## Co2UGe2 (space group I4/mmm)
HSE06 results
net spin moment: 1.09 μ_B/atom